crystal & symmetry & system & method & remark & ħω_p (directional average) [eV] & intraband plasma frequency ω$_{p}$ (E ∥ ab) [eV] \\
\hline
CuRh$_{2}$Zn & I-4m2 & on the lattice of IrRh2Zn & DFT (r2SCAN) & doubtful & 3.527 & 3.803 \\